Formula; Space group; System; Method; Remark; CQ(⁹³Nb) [MHz]
monoclinic ZrO2; P21/c; Nb on Zr's site next to Sc on Zr's site, charge +1, spin 1/2, about C1 symmetry, nucleus: Nb with 7 O at 1.87 to 2.32 Å, part of the defect, 4.27 Å from the atom with the most spin; DD-PBE0 on HSE06 geometries; "not checked against measurements; a lower, rearranged state exists"; -60.4